Computed values

formula	symmetry	theory	hole mass 17° off the a-axis [m_e]	effective mass of holes at 17° to the ab-plane normal [m_e]	hole effective mass along [010] [m_e]
NbSeBr$_{3}$	P2/c	r2SCAN+rVV10	1.4	2.2	5.6